Computed values

| Crystal | Case | Method | Result |
|---|---|---|---|
| second intermediate in the aqueous cleavage of the Si-F bond of Si(OH)2F-F by water | 3 further explicit waters, in pure water, associative path; at this point: adduct | B3LYP-D4/C-PCM | Si-F distance (bond to the leaving group) 1.725 Å |
| gaseous SiF(OMe)3 | name: fluorotrimethoxysilane | ωB97X-D3(BJ) | Si-F distance 1.604 Å; Si-O distance (center to ligand) 1.617 Å; smallest F-Si-O angle 108 degrees; largest F-Si-O angle 109 degrees; O-Si-O angle 110 degrees |